According to hybrid DFT (HSE06), Al3 Hg2 Rh1 in R3̄m (under 10 GPa) has a calculated band gap of 0.00 eV.